Computed values

a mean-field microkinetic model on r²SCAN+rVV10//rev-vdW-DF2 (worse than guessing on published processes) gives TaSi2 thermal ALD with alternating TaCl5 and SiH4 pulses, TaCl5 first, on Si-terminated TaSi2(10-12) (doses: 10 Pa for 2 s then 100 Pa for 10 s, with 5 s purges) (remark: this model missed its lab check; some by-products' volatility is assumed; saturation is unsure, as dense layers rebuild the surface; no growth of TaSi2; that may be false, as this functional puts deposition too far uphill) a net Si growth per cycle (200 °C) of 0.00 atoms/nm², a net Ta growth per cycle (200 °C) of 0.00 atoms/nm², a net Si growth per cycle (300 °C) of 0.16 atoms/nm², a net Ta growth per cycle (300 °C) of 0.081 atoms/nm², a net Si growth per cycle (400 °C) of 0.21 atoms/nm² and a net Ta growth per cycle (400 °C) of 0.11 atoms/nm².
a mean-field microkinetic model on rev-vdW-DF2 (worse than guessing on published processes) gives thermal ALD of TiSi2 on Si-terminated C54-TiSi2(111) from Ti(N(CH3)2)3Cp, then Si3H8 (doses: 10 Pa for 2 s then 100 Pa for 10 s, with 5 s purges) (remark: this model missed its lab check; the model has no sink for the precursor's carbon, so any that stays limits growth; saturation is unsure, as dense layers rebuild the surface; no growth of TiSi2, with solid SiC favoured; that may be false, as this functional puts deposition too far uphill) a net Si growth per cycle (100 °C) of 0.00 atoms/nm², a net Ti growth per cycle (100 °C) of 0.00 atoms/nm², a net Si growth per cycle (200 °C) of 0.00 atoms/nm², a net Ti growth per cycle (200 °C) of 0.00 atoms/nm², a net Si growth per cycle (300 °C) of 0.00 atoms/nm² and a net Ti growth per cycle (300 °C) of 0.00 atoms/nm².
a mean-field microkinetic model on RPBE//rev-vdW-DF2 (worse than guessing on published processes) gives thermal ALD of WSi2 on Si-terminated tetragonal WSi2(112) using W(CH3)6, SiHCl3 and H2 in sequence (doses: 10 Pa for 2 s then 100 Pa for 10 s then 100 Pa for 10 s, with 5 s purges) (remark: this model missed its lab check; growth from the precursor alone may be false; the model has no sink for the precursor's carbon, so any that stays limits growth; saturation is unsure, as dense layers rebuild the surface; no growth of WSi2; that may be false, as this functional puts deposition too far uphill) a net Si growth per cycle (100 °C) of 0.00 atoms/nm², a net W growth per cycle (100 °C) of 0.00 atoms/nm², a net Si growth per cycle (200 °C) of 0.00 atoms/nm², a net W growth per cycle (200 °C) of 0.00 atoms/nm², a net Si growth per cycle (300 °C) of 0.00 atoms/nm² and a net W growth per cycle (300 °C) of 0.00 atoms/nm².
a mean-field microkinetic model on r²SCAN+rVV10//rev-vdW-DF2 (worse than guessing on published processes) predicts that thermal TiSi ALD (TiBr4 → Si3H8) on the Si-terminated (210) face of TiSi (axis convention b < c < a) (doses: 10 Pa for 2 s then 100 Pa for 10 s, with 5 s purges) (remark: this model missed its lab check; no growth of TiSi; that may be false, as this functional puts deposition too far uphill) has a net Si growth per cycle (400 °C) of 0.00 atoms/nm² and a net Ti growth per cycle (400 °C) of 0.00 atoms/nm².